Calculated properties

Q: What does r²SCAN give for the In_Zn–Cu_Zn center in zincite (zinc(II) oxide) (defect charge of 0) (remark: such values missed their lab check, which had only other elements)?
A: The initial-state Zn 2p BE shift vs. the perfect crystal (avg. of 2 atoms, 2.9 Å from defect center) is 0.02 eV, the initial-state Zn 2p core-level binding energy shift relative to the pristine crystal for an atom 3.8 Å from the defect center is 0.15 eV, the initial-state Zn 2p BE shift vs. the perfect crystal (avg. of 2 atoms, 4.0 Å from defect center) is -0.07 eV, the initial-state Zn 2p BE shift vs. the perfect crystal (avg. of 2 atoms, 4.3 Å from defect center) is -0.08 eV and the initial-state Zn 2p core-level binding energy shift relative to the pristine crystal for an atom 4.6 Å from the defect center is 0.15 eV.